First-principles data

crystal	theory	Nb Hirshfeld charge (product) [e]
gas-phase oxidative addition NbHCp2 + NH3 → NbH2(NH2)Cp2	ωB97X-D3(BJ)	0.55